According to DFT (PBEsol), monoclinic Ge2P3SbZn2 in C2 (-3.6% uniaxial strain along [010], other dimensions held) has a lowest optical phonon frequency at Γ (imaginary shown as negative) of 69.02 cm^-1.
According to r2SCAN meta-GGA, trigonal C2Hf3 in P-3m1 has a lowest optical phonon frequency at Γ (imaginary shown as negative) of 92.31 cm^-1.
At the PBEsol+D3(BJ) level, Zn4SSeTe2 in P3m1 shows a lowest optical phonon frequency at Γ (imaginary shown as negative) of 29.13 cm^-1.
At the rev-vdW-DF2 level, monoclinic S2SnTe2Zr in Cm shows a lowest optical phonon frequency at Γ (imaginary shown as negative) of 30.62 cm^-1.
At the CHGNet 0.3.0 (machine-learned potential) level, Cd2SSe in I41/amd (+1.5% biaxial strain in the (001) plane) shows a lowest optical phonon frequency at Γ (imaginary shown as negative) of -148.9 cm^-1.
At the PET-OMat-S+D3(BJ) (machine-learned potential) level, cubic Cu2O in Pn-3m (+4.5% shear strain between [110] and [001]) shows a lowest optical phonon frequency at Γ (imaginary shown as negative) of 48.58 cm^-1.
According to r2SCAN meta-GGA, monoclinic AlLuO3 in P2_1/m has a lowest optical phonon frequency at Γ (imaginary shown as negative) of 127.2 cm^-1, an average ε∞ of 3.196 and an isotropically averaged refractive index n(λ → ∞) of 1.788. Experiment gives AlLuO3 (Pnma) a refractive index of 1.94 (298 K, Ce-activated).
At the r2SCAN meta-GGA level, monoclinic Ba2CaMgSe4 in P2/m shows a lowest optical phonon frequency at Γ (imaginary shown as negative) of 54.95 cm^-1, an average ε∞ of 5.315 and an isotropically averaged refractive index n(λ → ∞) of 2.305.
According to MACE-MPA-0+D3(BJ) (machine-learned potential), orthorhombic As2Ga2In3P3 in Imm2 (-1% biaxial strain in the (001) plane) has a lowest optical phonon frequency at Γ (imaginary shown as negative) of 50.78 cm^-1.
At the r2SCAN meta-GGA level, Au3Cu in Pm-3m (-1% biaxial strain in the (110) plane) shows a lowest optical phonon frequency at Γ (imaginary shown as negative) of 76.27 cm^-1.
At the HSE12 level, orthorhombic CuLaY in Cmcm shows a lowest optical phonon frequency at Γ (imaginary shown as negative) of 54.55 cm^-1.
According to r2SCAN+rVV10, hexagonal GeSe2 in P6_3mc (-1.5% biaxial strain in the (0001) plane) has a lowest optical phonon frequency at Γ (imaginary shown as negative) of 22.94 cm^-1.
According to DFT (PBEsol), RbAsS2 in Cc (+2% biaxial strain in the (010) plane) has a lowest optical phonon frequency at Γ (imaginary shown as negative) of 29.62 cm^-1, an average ε∞ of 4.283 and an isotropically averaged refractive index n(λ → ∞) of 2.069.
According to DFT (PBEsol), cubic CsKTe in F-43m has a lowest optical phonon frequency at Γ (imaginary shown as negative) of 77.86 cm^-1, an average ε∞ of 3.613, an isotropically averaged refractive index n(λ → ∞) of 1.901 and a Δn (ne − no) of 0.000.
At the PET-OMAD-S (machine-learned potential) level, monoclinic LaSb2Se2Y3 in Pm (-1.5% biaxial strain in the (100) plane, other dimensions held) shows a lowest optical phonon frequency at Γ (imaginary shown as negative) of 53.36 cm^-1.
At the SevenNet-l3i5 (machine-learned potential) level, tetragonal Al3MoNbTi3 in P4mm (remark: doubtful: it relaxed to a cell whose proportions differ from the given one's by over 8%) shows a lowest optical phonon frequency at Γ (imaginary shown as negative) of 122.9 cm^-1.